InGaZnO4 in the amorphous state, O atom (neighbours Ga at 1.94 Å (which has 5 O), In at 2.08 Å (6 O), Zn at 2.12 Å (5 O), In at 2.39 Å (6 O); 2.18 Å from the defect) at an O vacancy (charge +2; the missing O was bonded to 1 In and 3 Zn; nearest metals Zn at 2.0 Å, Zn at 2.1 Å, In at 2.3 Å, Zn at 2.6 Å and In at 3.2 Å), spectral broadening 1 eV, measured ZnO peak used as the energy calibration standard by r2SCAN with half a core hole (remark: not checked against measurements; a learned potential made the glass) -> O K-edge σ_abs at peak 1 of 4 1.38 Mb, O K-edge XANES peak height (absolute cross section, 2nd of 4 peaks) 0.62 Mb, O K-edge NEXAFS cross section at the 3rd of 4 maxima 0.63 Mb, absolute height of the 4th of 4 oxygen K-edge XAS peaks 0.77 Mb